Calculated properties

PET-OMat-S (machine-learned potential) run on V2HfN (P4/nmm) (remark: doubtful: the cell is unstable against strain in DFT) finished: bulk modulus B = 201 GPa